DFT results

* wurtzite GaN with Zr on 12.5% of the cation sites and compensating vacancies on 4.17% of the cation sites, stress-free, one quasi-random Ga40Zr6N48 cell, single domain: r2SCAN+rVV10 (remark: not checked against measurements) e33 1.56 C/m², e31 -0.41 C/m², e15 -0.26 C/m², e31,eff of a substrate-clamped thin film -0.98 C/m²
* low-density non-crystalline InGaZnO4 (mass density 5.53 g/cm³), O atom (bonded to 1 In, 1 Ga and 2 Zn; 2.68 Å from the defect) at interstitial H (charge -1; as H on metal; nearest metals Zn at 1.6 Å, In at 2.0 Å, Zn at 3.2 Å, Zn at 3.3 Å and In at 3.7 Å): HSE06 on r2SCAN geometries (remark: such values missed their lab check; a learned potential made the glass; usually not the lowest form at this charge; the sign means little, as η is near 1) ¹⁷O quadrupole coupling C_Q (eQV_zz/h) -2.85 MHz